First-principles data

When rock-salt GaTe (Fm-3m) is calculated with PBEsol+D3(BJ) (remark: doubtful), the density of electronic states g(E) within roughly 0.4 eV on either side of the Fermi level is 0.468 states/eV per atom.
When LaYGaAl (F-43m) is calculated with DFT-LDA, the density of electronic states g(E) within roughly 0.4 eV on either side of the Fermi level is 0.517 states/eV per atom.